Calculated properties

crystal & case & method & Bader charge of the reacting W atom at the transition state [e] & Bader charge of the reacting Hf atom at the transition state [e] & Bader charge of the reacting Cl atom at the transition state [e] \\
\hline
bare (110) face of tungsten & reaction HfCl4 → HfCl3* + Cl* at a full inhibitor layer of (dimethylamino)dimethyl(3,3,3-trifluoropropyl)silane (bound by SiMe2(C2H4CF3)(NMe2) → SiC6H13NF3* + CH3*; 1.3 per nm²), less one molecule per cell,, 1.48 nm² surface unit cell & r2SCAN+rVV10 & 0.12 & 1.84 & -0.66 \\